{"compound": "alpha-cristobalite SiO2(101) with a surface Cl concentration of 4.9 atoms nm⁻²", "system": "reaction aniline → NHPh* + H* (by N-H scission, opening one of the surface's Si-O bonds), lateral cell area 1.63 nm², under 10 Pa of gas", "method": "transition-state theory on optB88-vdW//r2SCAN+rVV10", "remark": "r2SCAN+rVV10 missed its lab check on sticking probabilities; the product can fall back, so it assumes a further step that takes 1 s; with estimated vibrations", "log10 of the net rate per site in s⁻¹, ignoring competing reactions (150 °C)": -22.1, "log10 of the net rate per site in s⁻¹, ignoring competing reactions (250 °C)": -20.6, "log10 of the net rate per site in s⁻¹, ignoring competing reactions (350 °C)": -19.6, "log10 of the net rate per site in s⁻¹, ignoring competing reactions (450 °C)": -18.9}